Simulation summary

WMoTe₄ in #31, nanosheet, 2 layers thick / optB88-vdW / electronic density of states near the Fermi level (within about 0.2 eV) 0.226 states/eV per atom
W₂ReS₆ in #8 / optB88-vdW / electronic density of states near the Fermi level (within about 0.2 eV) 0.537 states/eV per atom
ZnPt, (001) film, about 7 Å thick, with Cd for the outermost Pt / DFT-PBEsol (remark: doubtful) / electronic density of states near the Fermi level (within about 0.2 eV) 0.406 states/eV per atom
Y₂Sc₂Si₃(112̄0) in #187, 9.4 Å thin film / DFT-PBE / electronic density of states near the Fermi level (within about 0.2 eV) 0.748 states/eV per atom